Computed values

MACE-MPA-0 (machine-learned potential) predicts that HfNbB2 in Amm2, No. 38 has a volume per atom of 12.1 Å3/atom.